First-principles data

At the DFT-PBEsol level, La2Ag4ZnIn3 [Amm2, No. 38] (+4.5% shear strain between [100] and [010]) shows a minimum optical phonon frequency ω_min at the Γ point (imaginary modes negative) of 15.57 cm⁻¹.

At the WC level, SrPtAs [P-6m2, No. 187] shows a density of states N(E) averaged over approximately EF ± 0.2 eV of 0.497 states/eV per atom and a mean carrier speed at the Fermi energy of 5.834 10⁵ m/s.